Computed values

Calculations on Bi4As2S3 in P-3m1, No. 164 with r²SCAN+D3 yield an exfoliation energy of 20.1 meV/Å².

With r²SCAN+D4, we obtain for rhombohedral Bi2Se3 in R-3m an exfoliation energy of 15.6 meV/Å².

With r²SCAN+rVV10, we obtain for FeTaTe3 in P21/m an exfoliation energy of 20.71 meV/Å².

With optB86b-vdW, we obtain for As2Te2S in R-3m an exfoliation energy of 24.1 meV/Å², a depth of a free layer's highest filled level below the vacuum's of 5.058 eV, a net moment of a free layer of 0 μB per nm², a calculated excess of a free layer's least direct gap over its band gap of 0.14 eV and a calculated excess of a free layer's band gap over the crystal's of 0.39 eV.

Calculations on La2TeI2 in R-3m, No. 166 with r²SCAN+D4 yield an exfoliation energy of 9.58 meV/Å².

With r²SCAN+rVV10, we obtain for BiInSe3 in R3m an exfoliation energy of 18.7 meV/Å².

Calculations on KFeP in P4/nmm, No. 129 with r²SCAN+rVV10 yield an exfoliation energy of 21.3 meV/Å².

Calculations on Sr3Bi2Se6 in R-3m, No. 166 with r²SCAN+rVV10 yield an exfoliation energy of 18.3 meV/Å².

With r²SCAN+rVV10, we obtain for Ba4O3 in R-3m, No. 166 an exfoliation energy of 68.2 meV/Å² and an exfoliation energy without the dispersion term of 59.6 meV/Å².

With r²SCAN+rVV10, we obtain for K2AuGa in R3m an exfoliation energy of 16.1 meV/Å² and an exfoliation energy without the dispersion term of 12.14 meV/Å².

Calculations on Si2Te in P-1, No. 2 with r²SCAN+D4 yield an exfoliation energy of 20.1 meV/Å² and an exfoliation energy without the dispersion term of 8.63 meV/Å².

Calculations on CrUSe4 in P2/m with r²SCAN+rVV10 yield an exfoliation energy of 18.5 meV/Å².